Simulation summary

| compound | space group | theory | result |
|---|---|---|---|
| Mn8Fe3Ni5 | Pm-3m | DFT (r2SCAN) | ρ 7.75 g cm⁻³; atomization energy per atom 4.04 eV atom⁻¹; electronic density of states at the Fermi level N(EF) 0.505 per eV per atom |
| SrGaSnH | P3m1, trigonal | DFT (r2SCAN) | energy above the convex hull of competing phases -13 meV per atom; atomization energy per atom 3.11 eV atom⁻¹ |